Cu/Zn(0001) (single adatom) | r²SCAN+rVV10 | energy change when the adatom swaps with a surface atom: -0.938 eV
Rh/Mg(0001) (single adatom) | r²SCAN+rVV10 | energy change when the adatom swaps with a surface atom: -2.088 eV
a single V adatom on Pd(100) | PBEsol (remark: the adatom is metastable, as it's lower once it enters or rearranges the surface) | energy change when the adatom swaps with a surface atom: -0.478 eV
Si/Zr(0001) (single adatom) | PBEsol | energy change when the adatom swaps with a surface atom: -0.503 eV
Si/Au(111) (single adatom) | r²SCAN+rVV10 | energy change when the adatom swaps with a surface atom: 0.108 eV
single W adatom on the Mo(110) surface whose outermost layer is one-quarter Ge | r²SCAN+rVV10 (remark: the added element's arrangement is assumed) | energy change when the adatom swaps with a surface atom: -2.215 eV